First-principles data

* O vacancy with added NH near the interface of amorphous La2O3 on amorphous SiO2, 0.5 Å into the a-La2O3 from interface 1: HSE06 hybrid DFT (remark: one site in one model; one charge is only metastable; the glass itself may hold the carrier; this method missed its lab check) transition level above valence band of amorphous La2O3 (0/-1) 4.96 eV